Within the study of a defect (r2SCAN, against HSE06's band edges), a vacancy on the Se sublattice in chalcopyrite AgGaSe₂ is found to have an E_f(defect) at E_F = (E_V + E_C)/2 for the most favorable chemical potentials of 1.95 eV.